Calculated properties

gaseous OiPr⁺, rearranged, cation of: isopropoxyl radical by ωB97M-V//ωB97X-D3(BJ) -> ground-state spin multiplicity (2S + 1) 1
wolfram in Im-3m, No. 229, interstitial He diffusion by r2SCAN+rVV10 on rescaled r2SCAN geometries (remark: not checked against measurements) -> migration barrier for 3D diffusion without ZPE correction 0.08 eV, ZPE-corrected 3D migration barrier (ZPE from r2SCAN) 0.07 eV
interstitial F in amorphous In-Ga oxide (In:Ga = 1:1), at a site where it rests at charge -1 as a fluoride ion, with F bonded to In at 2.14 Å, Fermi level at the conduction band minimum, against ½F2 by HSE06 (remark: a learned potential made the glass; not checked against measurements; one site in one model) -> E^f (q = -1) -3.04 eV
transition state of the gas-phase silylation Ni(CH2CHCH2)Cp + SiH4 → Ni(CH2CHCH2)(SiH3) + CpH, on the singlet surface by ωB97X-D3(BJ) -> abs(ν_imag) 1102 cm-1, nickel–hydrogen interatomic distance for the additional bond joining the reactants 1.62 Å, MBO of the extra Ni–H bond between the two reactants 0.33, carbon–silicon interatomic distance for the additional bond joining the reactants 2.66 Å, MBO of the extra C–Si bond between the two reactants 0.23, Hirshfeld partial charge summed over the first reactant's atoms 0.05 e
reaction cyclo[CH(SiCl3)CHCHCHCH]* → cyclo[CH(SiCl2)CHCHCHCH]* + Cl* on Si-terminated C49-TiSi2(021) (axes a < c < b) by harmonic transition-state theory on r2SCAN+rVV10//rev-vdW-DF2 (remark: the same calculation in rev-vdW-DF2 missed its lab check on barriers; DFT didn't follow the whole path) -> base-10 logarithm of the forward reaction rate constant in s⁻¹ at 200 °C 3.3, base-10 logarithm of the forward reaction rate constant in s⁻¹ at 300 °C 4.6, base-10 logarithm of the forward reaction rate constant in s⁻¹ at 400 °C 5.6, log10 of the reverse reaction rate per site in s⁻¹ at unit coverages and 300 °C -2.0, common logarithm of the reaction probability per molecule striking the surface from the gas at 300 °C -3.1
gaseous CoOCl2, name: dichlorooxocobalt by ωB97X-D3(BJ) -> Hirshfeld charge q(Co) 0.41 e, Hirshfeld charge q(O) -0.14 e, Hirshfeld partial charge on each chlorine atom -0.14 e, Hirshfeld spin population on the Co atom 1.96, Hirshfeld spin population on the O atom 0.79, spin population (Hirshfeld) of each chlorine atom 0.13
Al2O3 on GaN(0001), O vacancy (charge 0; 2.7 Å into the amorphous Al2O3 from the interface at the Ga face (0001) of GaN; nearest its centre are Al at 1.4 Å, Al at 1.8 Å and Al at 1.9 Å) in a stack by PBEsol on HSE06 geometries (remark: atoms' shifts narrowly missed their lab check; one small model of the interface; the glass has partly ordered) -> initial-state contribution to the defect-induced O 1s binding-energy shift of an atom 2.8 Å from the defect's center 0.10 eV, defect-induced chemical shift of the oxygen 1s binding energy (initial state, one atom, lower-valued of 2 environments at 2.9 Å from the defect centre) -0.20 eV, initial-state contribution to the defect-induced O 1s binding-energy shift ΔE_B of an individual atom 2.9 Å from the defect center (algebraically higher of 2 distinct shifts at that distance) 0.00 eV, initial-state contribution to the defect-induced O 1s binding-energy shift of an atom 3.1 Å from the defect's center -0.33 eV, defect-induced O 1s XPS binding energy shift in the initial-state approximation for an atom located 3.2 Å from the center of the defect, ranked 3rd of the 3 types there in descending order of value -0.10 eV, defect-induced ΔE_B(O 1s) (initial state, one atom 3.2 Å from the defect center, 2nd highest of 3 distinct values there) 0.05 eV
gas-phase dissociative electron attachment e⁻ + SiH2(tBu) → SiH(tBu)⁻ + H by PBE0-D3(BJ)//ωB97X-D3(BJ) (remark: not checked against measurements) -> E_th (thermochemical, 0 K) 1.94 eV